formula	case	functional	remark	common logarithm of the fraction of sites occupied by the intact molecule at equilibrium at 250 °C, disregarding reactions
clean TiN(100)	(benzene)(1,3-cyclohexadiene)ruthenium adsorbed on a full inhibitor layer of acetylacetone (enol) (bound by Hacac → C5H7O2* + ½ H2; 3.4 per nm²), less one molecule per cell,, 1.78 nm² supercell, gas pressure 10 Pa	transition-state theory on r2SCAN+rVV10	not checked against measurements; its electronic state is in doubt; with estimated vibrations	-8.9
clean W(110)	HfCl4 adsorbed on a full inhibitor layer of benzenethiol (bound by PhSH → C6H5* + S* + ½ H2; 2.0 per nm²), less one molecule per cell,, 1.48 nm² supercell, gas pressure 10 Pa	transition-state theory on r2SCAN+rVV10	not checked against measurements; with estimated vibrations	0.0
methylated amorphous SiO2 with 2.8 × 10¹⁴ Si-CH3/cm² and 1.4 × 10¹⁴ OH/cm² (SiOCH model)	octylphosphonic acid adsorbed, 2.90 nm² supercell, gas pressure 10 Pa	transition-state theory on optB88-vdW//r2SCAN+rVV10	not checked against measurements; one patch of a glass that a learned potential made; the slab may have a lower form	-0.8
hydroxylated ZrO2(-111) in the monoclinic phase, with 4.5 bridging OH/nm²	(cyclopentadienyl)trimethoxohafnium adsorbed, 1.33 nm² supercell, gas pressure 10 Pa	transition-state theory on r2SCAN+rVV10	not checked against measurements; includes a rearrangement of the surface	0.0
clean Cu(111)	(cyclopentadienyl)tris(dimethylamido)hafnium adsorbed on a full inhibitor layer of HCOOH (bound by HCOOH → CHO2* + ½ H2; 6.7 per nm²), less one molecule per cell,, 1.48 nm² supercell, gas pressure 10 Pa	transition-state theory on rev-vdW-DF2//r2SCAN+rVV10	not checked against measurements; the inhibitors move aside, over an unknown barrier; with estimated vibrations	-7.2
a-Si3N4 with 4.3 NH2/nm² and 4.3 NH/nm²	(cyclopentadienyl)tris(dimethylamido)hafnium adsorbed on a full inhibitor layer of 2,2,6,6-tetramethyl-3,5-heptanedione (enol) (bound by Hthd + NH2* → C11H19O2* + NH3; 1.7 per nm²), less one molecule per cell,, 1.16 nm² supercell, gas pressure 10 Pa	transition-state theory on optB88-vdW//r2SCAN+rVV10	not checked against measurements; one patch of a glass that a learned potential made; the reference layer relaxed to a lower form; the slab has a lower form; with estimated vibrations	-4.4
OH-terminated amorphous HfO2 (6.7 OH nm⁻²)	MoO2Br2 adsorbed, 1.19 nm² supercell, gas pressure 10 Pa	transition-state theory on optB88-vdW//r2SCAN+rVV10	not checked against measurements; one patch of a glass that a learned potential made	0.0
bare Mo(110)	butylphosphonic acid adsorbed, 1.12 nm² cell, gas at 10 Pa	transition-state theory on optB88-vdW//r2SCAN+rVV10	not checked against measurements	0.0